First-principles data

CsTl2CrCl6 in P21/c / r²SCAN+U+rVV10 / magnetisation 0.12 T
trigonal Ac3 Fe2 Li1 O9 in P$\bar{3}$m1 / r²SCAN+U / magnetisation 0.51 T / spin polarisation at Fermi level 100 %
monoclinic Ag1 S4 Tl2 U1 in P2/m / r²SCAN+rVV10 / magnetisation 0.060 T
tetragonal europium oxyfluoride in P4/nmm / r2SCAN / magnetisation 1.64 T
monoclinic Ba6 Bi2 Ir1 in P2$_1$/c / r²SCAN+rVV10 / magnetisation 0.028 T / spin polarisation at Fermi level 82 %
monoclinic C$_{12}$H$_{16}$Br$_2$CuN$_4$O$_4$ in P2$_1$/c / r²SCAN+rVV10 / magnetisation 0.029 T
Mn5Rh6As in Immm / r2SCAN / magnetisation 1.56 T / spin polarisation at Fermi level 55 %
triclinic C$_{28}$H$_{12}$F$_2$I$_2$N$_4$S$_{12}$ in P$\bar{1}$ / r²SCAN+rVV10 / magnetisation 0.012 T / spin polarisation at Fermi level -30 %
triclinic Al3 B1 Ca4 Cr1 O14 Si1 in P1 / r²SCAN+U / magnetisation 0.080 T
orthorhombic Cr3 Fe1 Ta4 in Pmmm / r2SCAN / magnetisation 0.15 T / spin polarisation at Fermi level -58 %
trigonal Br8 K1 Mn2 Sn1 in P$\bar{3}$ / r²SCAN+U+rVV10 / magnetisation 0.27 T
hexagonal La3 Sn3 Y2 in P6$_3$/mcm / r2SCAN / magnetisation 0.12 T / spin polarisation at Fermi level 20 %
AgNiSnS4 in Imma / r2SCAN / magnetisation 0.084 T / spin polarisation at Fermi level 100 %
tetragonal Ca1 O8 Pu1 V2 in I$\bar{4}$m2 / r2SCAN / magnetisation 0.29 T
tetragonal B4 Co4 U1 in P4$_2$/nmc / r2SCAN / magnetisation 0.20 T / spin polarisation at Fermi level 32 %
rhombohedral Ga3 Ge1 Mn4 Rh8 in R$\bar{3}$m / r2SCAN / magnetisation 0.96 T / spin polarisation at Fermi level 42 %
monoclinic Ga1 Sc2 Zn2 in C2/m / r2SCAN / magnetisation 0.023 T / spin polarisation at Fermi level 7 %
MnPd8Al2 in Immm / r2SCAN / magnetisation 0.32 T / spin polarisation at Fermi level 8 %
tetragonal Ca5 Ga2 Si1 in I4/mcm / r2SCAN / magnetisation 0.042 T / spin polarisation at Fermi level 22 %
rhombohedral Cr1 Na3 S8 V3 in R3m / r2SCAN / magnetisation 0.33 T / spin polarisation at Fermi level 100 %
UIBrF in R3m / r²SCAN+rVV10 / magnetisation 0.31 T
FeCrO2Cl2 in Pmm2 / r²SCAN+U+rVV10 / magnetisation 0.36 T
orthorhombic Al2 B2 Co3 in Cmmm / r2SCAN / magnetisation 0.39 T / spin polarisation at Fermi level -5 %
trigonal Cd1 Cl6 Na1 Pu1 in P$\bar{3}$1c / r²SCAN+rVV10 / magnetisation 0.24 T